Computed values

When the band of the O-H stretch of weakly hydrogen-bonded OH bonded to Si (the higher in wavenumber of 2 such; 2 modes per cell) at the reacting site before the step O-SiMe3* + ZrCl4 → O-ZrCl3* + SiMe3Cl (earlier: SiMe3(NMe2) binds at O-H and loses NMe2 as HNMe2) on α-cristobalite SiO2(101) with a single-silanol density of 4.9 nm⁻² (1.6 nm² surface cell) is calculated with PBEsol (remark: not checked against measurements), the out-of-plane IR intensity per cell is 0.4 km/mol.